hexagonal AgPt [P$\bar{6}$m2]; PBE; density of states within about 0.4 eV of the Fermi level: 0.459 states/eV per atom
2H-Ag, neutral Ag self-interstitial, 36-atom cell; SCC-DFTB (tight binding); density of states within about 0.4 eV of the Fermi level: 0.310 states/eV per atom
tetragonal RuZrSr$_{2}$O$_{6}$ [I4/m], F at the O position (4-fold site), 16.7% F; r²SCAN; density of states within about 0.4 eV of the Fermi level: 0.228 states/eV per atom; spin polarisation near the Fermi level: -66.65 %; net spin moment of the cell: 1 μB; largest spin moment on one atom: 0.791 μB
shandite Sn$_{2}$Ni$_{3}$S$_{2}$, Ti at the Sn position (8-fold site), 1 in 8; PBE; density of states within about 0.4 eV of the Fermi level: 0.569 states/eV per atom
monoclinic PdPt$_{2}$IrSi$_{4}$ [Pm], under +2% of biaxial strain in the (001) plane (on the ordered crystal's own axes); PBE; density of states within about 0.4 eV of the Fermi level: 0.241 states/eV per atom
monoclinic NiTiHf$_{2}$Si$_{4}$ [Pm]; MS2; density of states within about 0.4 eV of the Fermi level: 0.504 states/eV per atom
orthorhombic Ni$_{2}$CoSi$_{3}$Ge$_{3}$ [Imm2]; WC; density of states within about 0.4 eV of the Fermi level: 0.286 states/eV per atom
hexagonal ZrN [P6$_{3}$/mmc], under +0.8% of biaxial strain in the (0001) plane; PBEsol; density of states within about 0.4 eV of the Fermi level: 0.257 states/eV per atom
Mg2AgCuAs2 [P-4m2], Pb substituting for As, 1 in 8; AM05; density of states within about 0.4 eV of the Fermi level: 0.162 states/eV per atom
orthorhombic VMoS$_{4}$ [Pmma]; LDA (remark: doubtful); density of states within about 0.4 eV of the Fermi level: 0.448 states/eV per atom
trigonal MoTaN$_{2}$ [P3m1], neutral Ta-site vacancy (site 1 of 2), 32-atom cell; PBE; density of states within about 0.4 eV of the Fermi level: 0.417 states/eV per atom
monoclinic MoWTe$_{4}$ [Pm]; r²SCAN; density of states within about 0.4 eV of the Fermi level: 0.268 states/eV per atom
NbPbS2 [P63/mmc], I substituting for S, 1 in 16; PW91; density of states within about 0.4 eV of the Fermi level: 0.293 states/eV per atom
ZrCuSi2 [P4/nmm]; LAK; density of states within about 0.4 eV of the Fermi level: 0.359 states/eV per atom
orthorhombic Pd$_{2}$Si [Pnma]; PBEsol; density of states within about 0.4 eV of the Fermi level: 0.188 states/eV per atom
rhombohedral TiZrNO [R3m], neutral Ti-site vacancy, 28-atom cell; LDA; density of states within about 0.4 eV of the Fermi level: 0.368 states/eV per atom
monoclinic Sn$_{2}$SiGe$_{7}$ [Cm], neutral Ge-site vacancy (site 7 of 7), 30-atom cell; PBEsol; density of states within about 0.4 eV of the Fermi level: 0.252 states/eV per atom
Ru2Cu3Al5 [P4/mmm], Sn substituting for Al (next to 6 Al and 8 Ru), 1 in 20; r²SCAN (remark: doubtful); density of states within about 0.4 eV of the Fermi level: 0.275 states/eV per atom
hexagonal VZrS$_{4}$ [P$\bar{6}$m2], Cl at the S position (next to 3 Zr), under +1% of biaxial strain in the (0001) plane, 1 in 16; LDA; density of states within about 0.4 eV of the Fermi level: 0.610 states/eV per atom; spin polarisation near the Fermi level: -8.26 %; net spin moment of the cell: 1.826 μB; largest spin moment on one atom: 0.550 μB
monoclinic AlCu$_{2}$Ni [P2/m], Au at the Cu position (next to 2 Al, 6 Cu and 4 Ni), under +3.6% of biaxial strain in the (010) plane (on the ordered crystal's own axes), 25% Au; LDA; density of states within about 0.4 eV of the Fermi level: 0.449 states/eV per atom
rhombohedral Si$_{7}$C$_{2}$Ge$_{5}$ [R3m]; PBE (remark: doubtful); density of states within about 0.4 eV of the Fermi level: 0.099 states/eV per atom
hexagonal ZrHfN$_{2}$ [P$\bar{6}$m2]; rSCAN; density of states within about 0.4 eV of the Fermi level: 0.251 states/eV per atom
tetragonal BiLi [P4/mmm], Pb at the Bi position, 1 in 16; r²SCAN; density of states within about 0.4 eV of the Fermi level: 0.326 states/eV per atom
cubic NbZrBa$_{2}$O$_{6}$ [Fm$\bar{3}$m]; PW91 (remark: doubtful); density of states within about 0.4 eV of the Fermi level: 0.208 states/eV per atom